Computed values

Formula & Symmetry & Case & Method & Result \\
\hline
Hf$_3$GeO$_8$ & I-42m, No. 121 & - & DFT (r2SCAN) & modulus of rigidity 54 GPa; modulus of elasticity 149 GPa \\
L12 LaPb3 & Pm-3m & - & DFT (r2SCAN) & modulus of rigidity 18 GPa; modulus of elasticity 48 GPa \\
Si$_4$P$_2$S$_5$ & P4$_2$/mcm, No. 132 & - & the study of doping limits (r²SCAN, against HSE06's band edges) & VBM-referenced Fermi energy at the hole-doping limit 1.02 eV \\
VW$_4$MnZn$_6$Al$_{12}$ & Pm, No. 6 & - & vdW-DF-cx & V/N 14.4 Å³ per atom \\
Co5Ge & P-3m1 & (11-21) surface & DFT (r2SCAN) & vacuum work function 4.46 eV \\
MgCdZn2Be4Te8 & P1 & - & DFT (r2SCAN) & V/N 26.7 Å³ per atom \\
LiY$_7$Cu$_{16}$O$_{32}$ & P1, No. 1 & - & hybrid DFT (HSE06) & calculated band-gap energy 1.65 eV \\
Hf$_2$(O$_2$)(PO$_4$)$_2$ & Cmce, No. 64 & - & DFT (r2SCAN) & volumetric mass density 5.62 g/cc; E$_{hull}$ (compound itself excluded from the hull) 60 meV per atom; cohesion energy 6.26 eV atom⁻¹ \\
W2CrZn3Al6 & P21/m & - & r²SCAN+rVV10 & formation energy per atom -0.11 eV atom⁻¹ \\
MgAl$_2$O$_4$ spinel & Fd-3m, No. 227 & - & DD-r²SCANH & DD-r²SCANH direct–fundamental gap difference E$_g$,dir − E$_g$ 0.01 eV \\
Cu$_3$ScAl$_2$O$_6$ & P6$_3$/mcm, No. 193 & - & DFT (r2SCAN) & calculated band-gap energy 2.39 eV \\
Hg3Ti6N4 & P63/mmc & - & DFT (PBEsol) & V/N 13.0 Å³ per atom \\
YSe & P6$_3$/mmc, No. 194 & - & DFT (r2SCAN) & formation energy per atom -2.01 eV atom⁻¹ \\
ZnHfTeO$_6$ & P312, No. 149 & - & DFT (r2SCAN) & formation energy per atom -1.98 eV atom⁻¹ \\
Pd$_3$Bi$_2$Te$_2$ & P3m1, No. 156 & - & vdW-DF-cx & formation energy per atom -0.32 eV atom⁻¹ \\
Zn2GeTe4 & I-4 & (100) surface & r²SCAN+rVV10 & surface energy σ 0.47 J/m^2 \\
Y$_5$Ni$_8$Rh$_4$ & I-4m2, No. 119 & - & DFT (PBEsol) & formation energy per atom -0.43 eV atom⁻¹ \\
Mg3Se2S & I-4m2 & (116) surface & r²SCAN+rVV10 & surface energy σ 0.67 J/m^2 \\
Ca$_7$Pb$_2$Ge$_7$F$_{48}$ & P1, No. 1 & - & DFT (r2SCAN) & B$_0$ 13 GPa \\
Lu$_4$Mn$_4$B$_{13}$C$_3$ & Pm, No. 6 & (010)-oriented surface & DFT (r2SCAN) & surface energy σ 2.66 J/m^2 \\
Sc$_2$Se & P4/nmm, No. 129 & - & DFT (r2SCAN) & formation energy per atom -1.08 eV atom⁻¹ \\
wollastonite (CaSiO3) & P-1 & (001) surface & DFT (r2SCAN) & surface energy σ 0.78 J/m^2 \\
Co24OsPt23 & Cm & - & DFT (r2SCAN) & volumetric mass density 15.80 g/cc; Fermi-level density of states 0.65 per eV per atom \\
B2 CsI & - & - & r²SCAN+rVV10 & total magnetic moment per atom 0.00 μB/atom \\